First-principles data

| crystal | symmetry | system | functional | remark | result |
|---|---|---|---|---|---|
| LaSrPTe | R3m | - | DFT (PBEsol) | - | maximum zone-centre phonon frequency ω_max of the modelled cell 239.4 cm-1 |
| BiSbSe3 | P2/m | - | optB88-vdW | - | maximum zone-centre phonon frequency ω_max of the modelled cell 186.4 cm-1; excess enthalpy over a mechanical mixture of R-3m Bi2Se3 and R-3m Sb2Se3 1.450 meV atom⁻¹ |
| Ga6CuCdCa2 | C222 | - | PET-MAD-S 1.6 (machine-learned potential) | - | maximum zone-centre phonon frequency ω_max of the modelled cell 248.3 cm-1; excess enthalpy over a mechanical mixture of I-4m2 CaCdGa3 and I-4m2 CaCuGa3 -1.595 meV atom⁻¹ |
| SnGe3O4 | P1 | - | rVV10 | - | maximum zone-centre phonon frequency ω_max of the modelled cell 532.8 cm-1; excess enthalpy over a mechanical mixture of Pca21 GeO and Pca21 SnO -6.916 meV atom⁻¹ |
| Cu8Se3O | F-43m | - | MACE-MPA-0+D3(BJ) (machine-learned potential) | - | maximum zone-centre phonon frequency ω_max of the modelled cell 456.4 cm-1 |
| Mo2OF8 | C2/m | - | r2SCAN+rVV10 | doubtful: the cells may be in different spin or electronic states, so their differences needn't come from the stated change | maximum zone-centre phonon frequency ω_max of the modelled cell 746.0 cm-1 |
| Pb4Se3Te | C2/m | - | DFT (LDA) | - | maximum zone-centre phonon frequency ω_max of the modelled cell 137.1 cm-1 |
| GaIr | Pnma | - | PET-OMat-S (machine-learned potential) | - | maximum zone-centre phonon frequency ω_max of the modelled cell 225.1 cm-1 |
| Rb4HI2Cl | Cmmm | - | DFT (r2SCAN) | - | maximum zone-centre phonon frequency ω_max of the modelled cell 580.2 cm-1 |
| ZnSiP2 | Cm | - | DFT (r2SCAN) | - | maximum zone-centre phonon frequency ω_max of the modelled cell 516.5 cm-1 |
| Sr3BaRa2Se6 | Cm | - | hybrid DFT (HSE06) | - | maximum zone-centre phonon frequency ω_max of the modelled cell 171.4 cm-1; excess enthalpy over a mechanical mixture of P-3m1 RaSr2Se3 and P-3m1 RaBa2Se3 5.412 meV atom⁻¹ |
| BeO | F-43m | - | DFT (PBEsol) | - | maximum zone-centre phonon frequency ω_max of the modelled cell 915.0 cm-1 |
| LuNbSe4 | P2/c | - | hybrid DFT (HSE06) | - | maximum zone-centre phonon frequency ω_max of the modelled cell 289.8 cm-1 |
| AuAg3C4N4S4 | Pm | - | PET-OMAD-S+D3(BJ) (machine-learned potential) | doubtful: it relaxed to a cell whose proportions differ from the given one's by over 8% | maximum zone-centre phonon frequency ω_max of the modelled cell 2168 cm-1; excess enthalpy over a mechanical mixture of Pnnm AgCNS and Pnnm AuCNS 6.008 meV atom⁻¹ |
| RhIr2Ta3Zr6 | Cmmm | - | PET-MAD-S 1.6 (machine-learned potential) | - | maximum zone-centre phonon frequency ω_max of the modelled cell 214.1 cm-1; excess enthalpy over a mechanical mixture of P4/mmm Zr2TaRh and P4/mmm Zr2TaIr -4.489 meV atom⁻¹ |
| MgLiNaCl4 | P2/m | - | DFT (r2SCAN) | - | maximum zone-centre phonon frequency ω_max of the modelled cell 343.5 cm-1; excess enthalpy over a mechanical mixture of Cmmm Li2MgCl4 and Cmmm Na2MgCl4 -0.862 meV atom⁻¹ |
| Ag2ScAlO4 | P-3m1 | 1 + 1 superlattice | DFT (r2SCAN) | - | maximum zone-centre phonon frequency ω_max of the modelled cell 729.8 cm-1 |
| GeSn3 | Cmme | - | GFN1-xTB (tight binding) | - | maximum zone-centre phonon frequency ω_max of the modelled cell 229.4 cm-1 |
| HfGe2N4 | I-42d | - | DFT (PBEsol) | - | maximum zone-centre phonon frequency ω_max of the modelled cell 796.8 cm-1 |
| In2Se3 | Cm | - | rVV10 | - | maximum zone-centre phonon frequency ω_max of the modelled cell 198.3 cm-1 |
| AlGaTe2Se | Cc | - | hybrid DFT (HSE06) | - | maximum zone-centre phonon frequency ω_max of the modelled cell 395.2 cm-1; excess enthalpy over a mechanical mixture of Cc GaAlSe3 and Cc GaAlTe3 0.076 meV atom⁻¹ |
| cubic ZrBaO3 | - | - | optB86b-vdW | - | maximum zone-centre phonon frequency ω_max of the modelled cell 794.6 cm-1 |
| AgNS3 | R3m | - | DFT (r2SCAN) | - | maximum zone-centre phonon frequency ω_max of the modelled cell 847.9 cm-1 |
| Cs2O8IBr | I-4m2 | - | DFT (LDA) | - | maximum zone-centre phonon frequency ω_max of the modelled cell 844.4 cm-1 |
| Hg2IrCu3 | R-3m | - | PET-MAD-S 1.6 (machine-learned potential) | - | maximum zone-centre phonon frequency ω_max of the modelled cell 301.1 cm-1 |
| HfS2Cl2 | P-1 | - | HSE06+D3 | - | maximum zone-centre phonon frequency ω_max of the modelled cell 572.0 cm-1 |
| AgTlInAlF6 | F-43m | - | HISS | - | maximum zone-centre phonon frequency ω_max of the modelled cell 560.5 cm-1 |
| AlMn2V | I4/mmm | - | SevenNet-0 (machine-learned potential) | - | maximum zone-centre phonon frequency ω_max of the modelled cell 336.7 cm-1 |
| Ir3CoNb2 | C2/m | - | PET-OMat-S (machine-learned potential) | - | maximum zone-centre phonon frequency ω_max of the modelled cell 333.6 cm-1 |
| KLi2Bi | Pmmn | - | WC | - | maximum zone-centre phonon frequency ω_max of the modelled cell 380.9 cm-1 |
| Tl2H2TeSe | P-1 | - | HSE06+D3 | doubtful: the cell may not be fully relaxed | maximum zone-centre phonon frequency ω_max of the modelled cell 4328 cm-1 |
| OsK2O2Br3Cl | Fmm2 | - | hybrid DFT (HSE06) | - | maximum zone-centre phonon frequency ω_max of the modelled cell 1005 cm-1 |